Computed values

crystal	space group	case	functional	remark	result
hexagonal La6PtMg2	P-62m	-	MS-B86bl	-	average DOS within approximately ±0.4 eV of the Fermi level 1.134 states/eV per atom
TaNiP	Pnma	-	HISS	-	average DOS within approximately ±0.4 eV of the Fermi level 0.176 states/eV per atom
TaAu	-	(101)-oriented film, about 12 Å thick ({111} on the underlying cubic axes), with V for the outermost Ta	HISS	-	average DOS within approximately ±0.2 eV of the Fermi level 0.426 states/eV per atom; spin polarisation of the electronic states near the Fermi level -9.57 %; max. atomic spin moment m_s 2.820 Bohr magnetons
orthorhombic ordered Ga0.5Al0.5N	Pna21	(010) facet, 12.6 Å film	r2SCAN	-	EA 3.08 eV
trigonal CsMnCrF6	P312	neutral Li(i) center, 27-atom cell, from the pure elements	r2SCAN	-	formation energy E_f -1.17 eV
rhombohedral La3ZnN	R-3c	F(N) center, 1 in 6	HSEsol	-	average DOS within approximately ±0.4 eV of the Fermi level 0.496 states/eV per atom
trigonal CaAu2AgZn2	P-3m1	(10-10) facet, 7.7 Å film	HSE06	-	calculated band gap 0.00 eV
rhombohedral Ti2AgAl3	R-3m	-	r2SCAN+SOC	-	average DOS within approximately ±0.4 eV of the Fermi level 0.535 states/eV per atom; maximum magnitude of the site-projected orbital moment 0.007 Bohr magnetons
orthorhombic ordered In0.25Ga0.75As0.125P0.125Sb0.75	Imm2	-	PET-OMAD-S (machine-learned potential)	-	ΔH_f -0.14 eV per atom
rhombohedral Pt6TeSe5	R32	-	mBEEF	-	average volume per atom 18.9 Å³/atom
trigonal Ta2WN3	P3	neutral Vac(N) center, 36-atom cell, from the pure elements	HSE06	doubtful: it includes the strain energy of another functional's geometry	formation energy E_f 1.24 eV
trigonal Hf2NiCu3Al2	P3m1	Sc(Hf) center (14-fold site), 1 in 8	r2SCAN	-	a 4.154 Å; c-axis length 7.921 Å; mean dopant-site bond length (CN = 14) 2.893 Å; change in average atomic volume 0.225 %